DFT results

r²SCAN+rVV10 gives NH₄AlCl₄ (I4₁/a, no. 88) a splitting of the top two valence bands of 0.00 eV. r2SCAN gives Rb₃Ho₂ErO₆ (C2/m, no. 12) a splitting of the top two valence bands of 0.00 eV. r2SCAN gives SrBeGeO4 (I-4) a splitting of the top two valence bands of 0.00 eV. r²SCAN+rVV10 predicts that FrAcS₂ (R3̄m, no. 166) has a splitting of the top two valence bands of 0.00 eV. r2SCAN predicts that ZnSe₃O₉ (Cc, no. 9) has a splitting of the top two valence bands of 0.00 eV. r²SCAN+rVV10 gives C₂H₅N₅ (P3₁, no. 144) a splitting of the top two valence bands of 0.00 eV. r2SCAN predicts that half-Heusler ErAuSn (F-43m) has a splitting of the top two valence bands of 0.00 eV. r²SCAN+rVV10 predicts that Rb₃PbMg₂Cl₉ (P3̄m1, no. 164) has a splitting of the top two valence bands of 0.45 eV. r²SCAN+rVV10 predicts that Rb4InSbBr12 (P4/mmm) has a splitting of the top two valence bands of 0.09 eV. r2SCAN predicts that InTa₃O₉ (Pnma, no. 62) has a splitting of the top two valence bands of 0.05 eV. r2SCAN gives wakefieldite (YVO₄) a splitting of the top two valence bands of 0.08 eV. r2SCAN gives Cs₅BiMo₄O₁₆ (C2/c, no. 15) a splitting of the top two valence bands of 0.00 eV. r²SCAN+rVV10 gives GaI3 (P21/c) a splitting of the top two valence bands of 0.00 eV. r2SCAN gives Na₂Mg₃F₈ (C2/m, no. 12) a splitting of the top two valence bands of 0.03 eV. r²SCAN+rVV10 predicts that Cs(NH₃)OH (P2₁/c, no. 14) has a splitting of the top two valence bands of 0.00 eV. r²SCAN+rVV10 predicts that NaBa₃TaS₆ (R3̄c, no. 167) has a splitting of the top two valence bands of 0.00 eV. r²SCAN+rVV10 gives Rb₂B₂P₂S₉ (Pmn2₁, no. 31) a splitting of the top two valence bands of 0.00 eV. r²SCAN+rVV10 predicts that K4AuBrCl2 (P2/m) has a splitting of the top two valence bands of 0.96 eV. r2SCAN predicts that AuAsOSe (P2₁, no. 4) has a splitting of the top two valence bands of 0.40 eV. r²SCAN+rVV10 gives K₂MgZrSe₄ (P2/m, no. 10) a splitting of the top two valence bands of 0.00 eV. r²SCAN+rVV10 gives Na2PdCl6 (R-3) a splitting of the top two valence bands of 0.03 eV. r²SCAN+rVV10 gives NH4(HF)4F (I41/a) a splitting of the top two valence bands of 0.00 eV. r²SCAN+rVV10 predicts that C₁₅H₁₀N₂O (P1̄, no. 2) has a splitting of the top two valence bands of 0.00 eV. r2SCAN predicts that ordered Mg₀.₅Hg₀.₅S (Cm, no. 8) has a splitting of the top two valence bands of 0.06 eV. r²SCAN+rVV10 predicts that C₄H₃N₅O₃ (P2₁/c, no. 14) has a splitting of the top two valence bands of 0.00 eV. r2SCAN predicts that Li₂W₂O₇ (P1̄, no. 2) has a splitting of the top two valence bands of 0.01 eV. r²SCAN+rVV10 gives Sr₂Ca₃As₄ (P2₁/c, no. 14) a splitting of the top two valence bands of 0.00 eV. r2SCAN gives Zn₄Ta₂O₉ (Pbcn, no. 60) a splitting of the top two valence bands of 0.02 eV. r²SCAN+rVV10 predicts that NaPbLaBr6 (P-31c) has a splitting of the top two valence bands of 0.32 eV. r²SCAN+rVV10 gives As₂S₅ (C2/c, no. 15) a splitting of the top two valence bands of 0.05 eV. r²SCAN+rVV10 predicts that K3Hg2Cl7 (I4/mmm) has a splitting of the top two valence bands of 0.00 eV. r2SCAN predicts that Ca₃GeO (Pnma, no. 62) has a splitting of the top two valence bands of 0.00 eV.